First-principles data

PBEsol run on ZrSi3O8 in C2 finished: volume = 18 Å^3/atom